Formula & Space group & Functional & Remark & ω_max(Γ) [1/cm] \\
\hline
Rh2NiSb & I4/mmm & PBEsol & without LO-TO splitting & 229 \\
Al1 Cl6 Cs2 K1 & Fm-3m & PBEsol & without LO-TO splitting & 346 \\